- Pca2_1 HfO2 (100) slab in vacuum (6 cation layers), c is the polar axis, 1×2 in-plane supercell, bare, 1 Si on Hf sites per 51 Å² cell, in the outermost cation layer: r²SCAN on r²SCAN+rVV10 geometries (remark: the same calculation in r2SCAN+rVV10 missed its lab check; the doped film is only metastable; includes the doped film's leaving its phase with the dopants in the middle) E_seg (vs. middle of the slab, negative = favorable) -0.186 eV per Si